Computed values

crystal  space group  measured  theory  result
NbSbO5  No. 12  -  Boltzmann equation in the hybrid HSE06  coherence (tunnelling) conductivity normalised to total κL at 300 K (HSE06 + BTE) 4.00 %; κL,max/κL,min at 300 K (HSE06, BTE) 2.91; smallest eigenvalue of κ_lat (HSE06, phonon BTE, T = 300 K) 9.12 W m-1 K-1; phonon ⟨Γ/ω⟩ at 300 K (HSE06, BTE) 1.70 %; Tr(κph)/3 at 300 K at the HSE06 level 15.8 W m-1 K-1
CrF2  P21/c  -  Boltzmann equation in the hybrid HSE06  coherence (tunnelling) conductivity normalised to total κL at 300 K (HSE06 + BTE) 5.14 %; HSE06 average phonon linewidth-to-frequency ratio at 300 K 2.9 %
ZnAl10O16  No. 160  -  Boltzmann equation in the hybrid HSE06  coherence (tunnelling) conductivity normalised to total κL at 300 K (HSE06 + BTE) 6.57 %; κL,max/κL,min at 300 K (HSE06, BTE) 1.01; smallest eigenvalue of κ_lat (HSE06, phonon BTE, T = 300 K) 21.49 W m-1 K-1; phonon ⟨Γ/ω⟩ at 300 K (HSE06, BTE) 0.81 %; Tr(κph)/3 at 300 K at the HSE06 level 21.59 W m-1 K-1
Zn4OS3  No. 215  -  Boltzmann equation in the hybrid HSE06  coherence (tunnelling) conductivity normalised to total κL at 300 K (HSE06 + BTE) 1.68 %; κL,max/κL,min at 300 K (HSE06, BTE) 1.00; smallest eigenvalue of κ_lat (HSE06, phonon BTE, T = 300 K) 21.01 W m-1 K-1; phonon ⟨Γ/ω⟩ at 300 K (HSE06, BTE) 2.39 %; Tr(κph)/3 at 300 K at the HSE06 level 21.0 W m-1 K-1
ilmenite-type MgSnO3  R-3  MgSnO3 (phase not stated): thermal conductivity 0.0761 W/(cm K), or 7.61 W/(m K) (317.3 K, bulk density 5.18 g/cm3, water absorption 0.26%)  Boltzmann equation in the hybrid HSE06  coherence (tunnelling) conductivity normalised to total κL at 300 K (HSE06 + BTE) 2.32 %; κL,max/κL,min at 300 K (HSE06, BTE) 1.10; smallest eigenvalue of κ_lat (HSE06, phonon BTE, T = 300 K) 12.06 W m-1 K-1; phonon ⟨Γ/ω⟩ at 300 K (HSE06, BTE) 1.35 %; average lattice thermal conductivity at 300 K from the Boltzmann transport equation (HSE06) 12.86 W m-1 K-1; directionally averaged HSE06 κL at 300 K with 20 nm grains 4 W m-1 K-1
ZnAl3ZrN5  No. 4  -  Boltzmann equation in the hybrid HSE06  coherence (tunnelling) conductivity normalised to total κL at 300 K (HSE06 + BTE) 0.96 %; κL,max/κL,min at 300 K (HSE06, BTE) 1.20; smallest eigenvalue of κ_lat (HSE06, phonon BTE, T = 300 K) 23.63 W m-1 K-1; phonon ⟨Γ/ω⟩ at 300 K (HSE06, BTE) 0.62 %; Tr(κph)/3 at 300 K at the HSE06 level 25.4 W m-1 K-1
SmBiAl2Mo2O12  Pc  -  Boltzmann equation in the hybrid HSE06  coherence (tunnelling) conductivity normalised to total κL at 300 K (HSE06 + BTE) 22.50 %; κL,max/κL,min at 300 K (HSE06, BTE) 1.33; smallest eigenvalue of κ_lat (HSE06, phonon BTE, T = 300 K) 2.72 W m-1 K-1; HSE06 average phonon linewidth-to-frequency ratio at 300 K 2.3 %; Tr(κph)/3 at 300 K at the HSE06 level 3.07 W m-1 K-1
ScTa3O6  No. 193  -  Boltzmann equation in the hybrid HSE06  coherence (tunnelling) conductivity normalised to total κL at 300 K (HSE06 + BTE) 0.77 %; κL,max/κL,min at 300 K (HSE06, BTE) 5.14; smallest eigenvalue of κ_lat (HSE06, phonon BTE, T = 300 K) 9.92 W m-1 K-1; phonon ⟨Γ/ω⟩ at 300 K (HSE06, BTE) 0.64 %; Tr(κph)/3 at 300 K at the HSE06 level 37.3 W m-1 K-1